MgCdTe2 [P4/mmm], 1 + 1 superlattice by PBEsol => R(589 nm) 39.66 %, refractive index at a wavelength of 589 nm 4.297, Im(ñ) at 589 nm 0.656, refractive index at a wavelength of 193 nm 1.261
YNi2In [Pmma, no. 51] by r2SCAN => Debye temperature from elastic constants 322.6 K